{"formula": "La2Cu3Sn6", "sg": "I4mm", "xc": "N12", "remark": "doubtful: it includes the strain energy of another functional's geometry", "formation energy from the elements [eV atom⁻¹]": -0.48}
{"formula": "Sr₂Fe₃O₅", "sg": "Cmmm", "case": "FM", "xc": "SOGGA11", "remark": "doubtful: it includes the strain energy of another functional's geometry", "formation energy from the elements [eV atom⁻¹]": -1.33}
{"formula": "C₆H₉BrN₂Se₂", "sg": "C2/c", "xc": "rVV10", "formation energy from the elements [eV atom⁻¹]": -0.04}
{"formula": "CoPd₅Si₃", "sg": "I4̄m2", "xc": "BEEF-vdW", "formation energy from the elements [eV atom⁻¹]": -0.49}
{"formula": "Ta₃Pd", "sg": "Pm3̄n", "xc": "HSE06", "formation energy from the elements [eV atom⁻¹]": -0.21}
{"formula": "Ca₂ReRh₃", "sg": "R3̄m", "xc": "r2SCAN", "remark": "doubtful: it includes the strain energy of another functional's geometry", "formation energy from the elements [eV atom⁻¹]": -0.32}
{"formula": "InAlNSb", "sg": "P3m1", "xc": "HSE06", "remark": "doubtful: it includes the strain energy of another functional's geometry", "formation energy from the elements [eV atom⁻¹]": -0.03}
{"formula": "LaNiAl", "sg": "P6̄m2", "xc": "PBEsol", "formation energy from the elements [eV atom⁻¹]": -0.36}
{"formula": "Ni₃Ag₆In₂", "sg": "C2/m", "xc": "r2SCAN", "formation energy from the elements [eV atom⁻¹]": 0.11}
{"formula": "HfNiSi₂", "sg": "Cmcm", "xc": "MACE-MPA-0 (machine-learned potential)", "formation energy from the elements [eV atom⁻¹]": -0.64}
{"formula": "W₂MoVTe₈", "sg": "P3m1", "xc": "LDA", "remark": "doubtful: it includes the strain energy of another functional's geometry", "formation energy from the elements [eV atom⁻¹]": -0.19}
{"formula": "Zr₃Co₂PdAl₃", "sg": "P6̄2m", "xc": "PET-OMat-S (machine-learned potential)", "formation energy from the elements [eV atom⁻¹]": -0.64}